DFT results

According to PET-OMat-S (machine-learned potential), Ga2Al2P3Sb [C2] (remark: without LO-TO splitting) has a highest Γ-point phonon frequency of 419 cm-1.